DFT results

| compound | system | theory | remark | shortest Cu-Al distance from the solute [Å] | shortest Cu-Ti distance from the solute [Å] | Hirshfeld magnetic moment of the Cu solute [μB] | Voronoi volume of the Cu solute [Å³] |
|---|---|---|---|---|---|---|---|
| Cu substituting for Sc at the coincidence interface of Al3Sc(111) with Ti-terminated TiN(111) | most stable site, one solute atom per 0.87 nm², matched at 1:4 surface cells, rotated by 0°, TiN strained by -3.4% and -3.4% | r2SCAN meta-GGA | an idealized interface, with no sites tried inside the TiN | 2.78 | 2.87 | 0.00 | 16.0 |